HgCrIO6 [P312] by r2SCAN -> maximum integrated spin magnetization within an atomic sphere 2.33 μB
Pt<sub>5</sub>MnGe [P4/mmm, no. 123] by r2SCAN -> Mn-projected spin moment magnitude from a calculation with spin-orbit coupling 4.09 μB, total spin moment (SOC included) 4.36 μB per formula unit
TiP<sub>2</sub>H<sub>8</sub>Br<sub>6</sub> [P-3m1, no. 164] by r2SCAN+rVV10 -> average volume per atom 18.3 Å³/atom
CaBaSi [P4/nmm, no. 129] by r2SCAN shifted to the HSE06 gap -> ordinary index n<sub>o</sub> at 589 nm (E ⊥ c) 4.17, refractive index n in the crystallographic c direction at λ = 589 nm 5.23
Pb<sub>2</sub>PoS [R-3m, no. 166] by r2SCAN+rVV10 shifted to the HSE06 gap -> RI (long-wavelength limit) 4.60, ε<sub>∞</sub> 21.1, refractive index at 589 nm 6.62, Δn(λ → ∞) 0.086, birefringence value (Δn) at λ = 589 nm 0.246, direct absorption onset at α = 1 μm⁻¹ 0.95 eV
SnScTe<sub>3</sub> [P2<sub>1</sub>/m, no. 11] by r2SCAN+rVV10 -> N(E<sub>F</sub>) with SOC 0.40 per eV per atom
CoRuAlSi [Pmmm] by r2SCAN -> bulk resistivity times mean free path along the axis where the product is largest 37.1 ×10⁻¹⁶ Ω m²
BiInAu<sub>2</sub> [R-3m, no. 166] by r2SCAN -> Re ε<sub>r</sub> at 633 nm wavelength -25, optical dielectric constant (imaginary part, 633 nm) 17